[PBEsol] GaInN₂ (P3m1, no. 156), +1.2% [0001]/[11̄00] shear strain: CBM effective mass = 0.05 mₑ
[optB86b-vdW] BCa₃O₃P (P6₃/mmc, no. 194): CBM effective mass = 0.32 mₑ
[PBE] STeZn₂ (P3m1, no. 156), +2.25% [11̄00]/[112̄0] shear strain: CBM effective mass = 0.10 mₑ
[SCAN] magnesium titanate (P4mm, no. 99), at a pressure of 10 GPa (remark: doubtful): CBM effective mass = 0.84 mₑ
[GFN1-xTB (tight binding)] W2Se3S, sheet, +2% uniaxial strain along a shortest lattice vector: CBM effective mass = 0.43 mₑ
[PBE] BaGeO₂, isolated sheet: CBM effective mass = 1.20 mₑ
[LDA] Sc2Ge2S5 (P-3m1): CBM effective mass = 0.36 mₑ
[PBEsol] PZT 50/50 (P4/mmm, no. 123), at a pressure of 1.5 GPa (remark: doubtful: the differences between the cells may be largely numerical noise or rounding): CBM effective mass = 0.75 mₑ
[PBEsol] Ge₅Si₄Sn (Cm, no. 8) (remark: doubtful: the gap is so narrow that the bands may be inverted): CBM effective mass = 0.23 mₑ
[r2SCAN+rVV10] HfN₈Si₄Zr (Pm, no. 6): CBM effective mass = 0.77 mₑ
[AM05] GeN₄Sn₂ (P2₁/m, no. 11), +5.4% [100]/[010] shear strain: CBM effective mass = 0.14 mₑ
[WC] Al₂GaNP₂ (Imm2, no. 44): CBM effective mass = 0.21 mₑ
[PBE] Ga3PAs2 (P3m1), at 4 GPa: CBM effective mass = 0.17 mₑ
[TASK] As₃Ga₄P (P3m1, no. 156), at a pressure of 4.5 GPa: CBM effective mass = 0.19 mₑ; vs experimental value: GaP0.25As0.75 (alloy, F-43m): electron mass = 0.15 m_e (5.7e+18 carriers per cm³, 300 K, n-type, reflectivity and Faraday rotation)
[r2SCAN+rVV10] MgO₂Pb (P4/nmm, no. 129): CBM effective mass = 0.44 mₑ
[r2SCAN] SrPbHf2O6 (Amm2): CBM effective mass = 0.77 mₑ
[PBEsol] 2H-CuGaO2 (P63/mmc): CBM effective mass = 0.48 mₑ
[PBEsol] Cd₅S₅SeZn (P2, no. 3): CBM effective mass = 0.11 mₑ
[PBEsol] As₂Br₃Ca₆Cl₃ (P4̄m2, no. 115): CBM effective mass = 0.39 mₑ
[WC] tin monoxide, isolated sheet: CBM effective mass = 0.43 mₑ
[PBEsol+D3(BJ)] chalcopyrite cadmium silicon arsenide: CBM effective mass = 0.05 mₑ
[PBEsol] CaZnO2 (P-6m2): CBM effective mass = 0.20 mₑ
[LDA] Al3P2As (P3m1), +3.38% shear strain between [11-20] and [1-100]: CBM effective mass = 0.32 mₑ
[GLLB-SC] KSrCO3F (P-6m2), +2% biaxial strain in the (0001) plane, other dimensions held: CBM effective mass = 0.65 mₑ